compound & theory & remark & minimum adatom–Co distance in the ground-state adsorption geometry [Å] & perpendicular height over the clean surface's highest atom, in the most favorable site [Å] & atoms-in-molecules (AIM) charge at the lowest-energy site [e] & magnitude of the Hirshfeld atomic spin population N↑ − N↓ of the adatom at the minimum-energy site [Bohr magnetons] \\
\hline
isolated Co adatom on Ta(110) with 0.25 ML of Co substituted into the surface layer & GGA-PBEsol & it's partly embedded in the top layer; functionals disagree on its spin; the added element's arrangement is assumed & 2.17 & 0.12 & -0.75 & 0.00 \\